Calculated properties

| compound | symmetry | system | functional | remark | substitutional energy [eV] |
|---|---|---|---|---|---|
| Nb6CN5 | P-6m2 | substitutional Bi impurity at the Nb site (site 1 of 3), substitution level 1/24 | HSE06 | doubtful: it includes the strain energy of another functional's geometry | 7.0 |
| Ni2HfSi2 | I4/mmm | substitutional Bi impurity at the Hf site, substitution level 1/5 | PET-OMat-S (machine-learned potential) | - | 4.0 |
| In3Sc4N7 | Imm2 | substitutional As impurity at the N site (site 3 of 7), substitution level 1/14 | PBEsol | - | 3.5 |
| Fe4Mn | R-3m | substitutional Cu impurity at the Mn site, substitution level 1/7 | HSE06 | doubtful: it includes the strain energy of another functional's geometry | -0.9 |
| Fe3MoZr2 | R-3m | substitutional Hf impurity at the Zr site, substitution level 1/12 | r2SCAN | - | -0.1 |
| ζ-Fe2N-type ditungsten carbide | - | substitutional Mo impurity at the W site, substitution level 1/16 | TM | doubtful: it includes the strain energy of another functional's geometry | -0.2 |
| fluorite-type PtSn2 | Fm-3m | Nb substituting for Sn, 1 in 16 | PET-OMat-S (machine-learned potential) | - | 0.1 |
| Al2GaScN4 | Cmmm | substitutional Ge impurity at the Ga site, substitution level 1/4 | PBEsol | - | 1.9 |
| Ba3MgO | Pm-3m | Zn substituting for Mg, 1 in 8 | LDA | doubtful: it includes the strain energy of another functional's geometry | 0.5 |
| Al3FeBa | Pm-3m | substitutional Os impurity at the Fe site, substitution level 1/7 | PBEsol | - | -0.4 |
| Cu2ZnSnS4 (CZTS) | P-42c | substitutional In impurity at the Sn site, substitution level 1/4 | optB88-vdW | doubtful: it includes the strain energy of another functional's geometry | -0.3 |
| CaZn3Al | I4mm | In substituting for Zn (4-fold site), 1 in 15 | r2SCAN+rVV10 | - | -0.2 |
| Pt4Ti3ZrSi4 | Pm | substitutional vanadium impurity at the Ti site (site 1 of 3), substitution level 1/6 | r2SCAN | - | 1.0 |
| CuNiLa2Ge4 | C2 | substitutional Pb impurity at the Ge site (site 2 of 4), substitution level 1/16 | r2SCAN+rVV10+SOC | doubtful: it includes the strain energy of another functional's geometry | 0.9 |
| Zr6Hf3N | Cmc2_1 | substitutional C impurity at the N site, substitution level 1/4 | PBEsol | - | 2.3 |
| SbS2 | C2/m | Te substituting for Sb (site 2 of 2), 1 in 12 | r2SCAN+D3(BJ)-ATM | - | 1.9 |
| Sn2La2Sr | P4/mbm | substitutional Sb impurity at the Sn site, substitution level 1/12 | HSE06 | - | -1.0 |
| Sb2AsS2 | C2/m | substitutional B impurity at the As site, substitution level 1/6 | r2SCAN+D3(BJ) | - | 2.1 |
| SnHf5Sb2 | C2/c | substitutional In impurity at the Sn site, substitution level 1/4 | HSE06 | - | 0.2 |
| GeAs2Te4 | R-3m | Ir substituting for Ge, 1 in 4 | r2SCAN+rVV10 | doubtful | 0.2 |
| Nb3Se4 | P6_3/m | substitutional Te impurity at the Se site (6-fold site), substitution level 1/24 | r2SCAN | - | 1.3 |
| AlPt3 | I4/mcm | substitutional Pd impurity at the Al site, substitution level 1/8 | r2SCAN+rVV10 | - | 3.5 |
| Pd3S | Cmcm | substitutional Bi impurity at the Pd site (9-fold site), substitution level 1/24 | r2SCAN+SOC | doubtful: it includes the strain energy of another functional's geometry | 1.2 |
| YAcNa2Se4 | P2/m | substitutional Cd impurity at the Na site (site 1 of 2), substitution level 1/8 | PBEsol | - | 2.3 |